When MoWGeSi3 (Cm, #8) (+3% biaxial (001) strain at constant perpendicular cell length) is calculated with DFT (LDA), the average DOS within approximately ±0.2 eV of the Fermi level is 0.163 states/eV per atom.